First-principles data

With HSE, we obtain for neutral antisite Ti on the Mo sublattice (TiMo) (next to 3 Co, 10 Mo and 1 Ti) in monoclinic TiMo$_6$Co in C2/m, no. 12 (24-atom supercell, referenced to the pure elements) (remark: doubtful: it includes the strain energy of another functional's geometry) an E$_{form}$ of -0.71 eV. Calculations on a neutral S interstitial in BaScAuS3 in Cmcm (36-atom cell, from the pure elements) with PET-OMAD-S+D3(BJ) (machine-learned potential) yield an E$_{form}$ of 1.04 eV.